Q: What does PW91 give for the (010) surface of SnGe2SeTe2 in Cm (6.3 Å film)?
A: The conduction band minimum below the vacuum level is 4.2 eV.